DFT results

DFT (PBEsol) gives a vanadium dopant on a Nb site in Nb4Mo5 (I4/mmm) (site fraction 1/12) a substitutional energy of 0.13 eV. DFT (PBEsol) predicts that the P_Se defect (4-fold site) in Sr2SnSe4 (Ama2) (site fraction 1/16) has a substitutional energy of 2.32 eV. DFT (r2SCAN) predicts that the Zn_Ga defect in Sc2ZrGa2 (P4/mbm) (site fraction 1/12) has a substitutional energy of 0.78 eV. hybrid DFT (HSE06) gives the Si_As defect (12-fold site) in Ca2Mg5As3N2 (I4/mmm) (site fraction 1/12) a substitutional energy of 2.13 eV. SevenNet-0 (machine-learned potential) predicts that the Pr_Ce defect in ceria (CeO2) (Fm-3m) (site fraction 1/16) has a substitutional energy of 1.85 eV. hybrid DFT (HSE06) gives the Sb_Hg defect in Ag2HgSiS4 (Pmn21) (site fraction 1/4) (remark: doubtful: it includes the strain energy of another functional's geometry) a substitutional energy of 1.35 eV. PET-OMAD-S (machine-learned potential) predicts that the Ag_Ir defect in IrAl6Si2 (P31m) (site fraction 1/6) has a substitutional energy of 2.66 eV. DFT (r2SCAN) predicts that the Ag_Al defect in V2AlC MAX phase (P63/mmc) (site fraction 1/8) has a substitutional energy of 1.49 eV. hybrid DFT (HSE06) gives the Ga_B defect in ZrCo3B2 (P6/mmm) (site fraction 1/12) a substitutional energy of 0.55 eV. DFT (LDA) gives the Si_Ga defect (4-fold site) in Ca2AgGa3Al4 (C222) (site fraction 1/9) (remark: doubtful: it includes the strain energy of another functional's geometry) a substitutional energy of 0.32 eV. MS1 gives the Nb_V defect in VIr2Co (P4/mmm) (site fraction 1/8) (remark: doubtful: it includes the strain energy of another functional's geometry) a substitutional energy of 0.02 eV. DFT (r2SCAN) gives the Cd_Al defect (4-fold site) in CaAl2SiO6 (Cc) (site fraction 1/8) a substitutional energy of 8.50 eV. MACE-MPA-0 (machine-learned potential) predicts that the Mo_Si defect in alpha-FeSi2 (site fraction 1/16) has a substitutional energy of 1.20 eV. DFT (r2SCAN) gives Zr substituting for W (site 5 of 6) in Ta3W12Mo (C2/m) (1 in 36) (remark: doubtful) a substitutional energy of 0.88 eV. DFT (PBEsol) predicts that the Sc_La defect in SrLa2O4 (Fd-3m) (site fraction 1/8) has a substitutional energy of -0.23 eV. hybrid DFT (HSE06) predicts that Pd substituting for Cu in NbCuAl2 (P4/mmm) (1 in 8) (remark: doubtful: it includes the strain energy of another functional's geometry) has a substitutional energy of -0.99 eV. r2SCAN+SOC gives the Zr_W defect in VW2CN2 (P-6m2) (site fraction 1/8) a substitutional energy of -1.60 eV. PET-OMAD-S (machine-learned potential) gives the Cd_Al defect in CaGa3Al (I4mm) (site fraction 1/9) a substitutional energy of 0.06 eV. SG4 predicts that the Al_Ta defect in WC-type TaN (site fraction 1/18) (remark: doubtful: it includes the strain energy of another functional's geometry) has a substitutional energy of 2.73 eV. r2SCAN+D3(BJ) predicts that Bi substituting for Te (site 2 of 2) in TaTe2H (R3m) (1 in 32) has a substitutional energy of 1.82 eV. r2SCAN+D3(BJ) gives the I_Te defect (site 2 of 2) in BiTe2Br4 (P-1) (site fraction 1/8) a substitutional energy of 0.09 eV. PET-MAD-S 1.6 (machine-learned potential) predicts that the Cd_Mg defect (14-fold site) in Mg3Ag4Al (I4/mmm) (site fraction 1/15) has a substitutional energy of 0.32 eV. r2SCAN-L predicts that the Si_Sb defect (site 3 of 4) in InAl5As2Sb4 (P3m1) (site fraction 1/12) (remark: doubtful: it includes the strain energy of another functional's geometry) has a substitutional energy of 0.97 eV. r2SCAN+D3(BJ)-ATM predicts that C substituting for O in NaPt3O4 (Pm-3n) (1 in 16) has a substitutional energy of 2.69 eV. hybrid DFT (HSE06) predicts that the Ag_Au defect in V5Au (Cmmm) (site fraction 1/4) has a substitutional energy of 1.25 eV. r2SCAN+D3(BJ) gives the Al_As defect in Sb2AsS2 (C2/m) (site fraction 1/6) a substitutional energy of 0.68 eV. DFT (PBEsol) predicts that As substituting for N (site 2 of 3) in In2Ga3N5 (I-4m2) (1 in 25) has a substitutional energy of 1.95 eV. PET-OMat-S (machine-learned potential) gives the Hg_In defect (next to 2 N) in In5NAs4 (Imm2) (site fraction 1/15) a substitutional energy of 0.96 eV. rVV10 gives the I_S defect in 2H-NbS2 (site fraction 1/16) a substitutional energy of 0.08 eV. r2SCAN+D3(BJ) gives the Bi_Te defect (site 1 of 4) in PtSTe (Pm) (site fraction 1/8) a substitutional energy of 0.04 eV. PET-OMat-S (machine-learned potential) predicts that the Zn_Ni defect in LaZr2NiN4 (Cmcm) (site fraction 1/4) has a substitutional energy of -0.02 eV. DFT (r2SCAN) predicts that the Pt_Au defect (site 2 of 4) in Au4AgCu2Sn5 (P3m1) (site fraction 1/12) has a substitutional energy of -0.92 eV.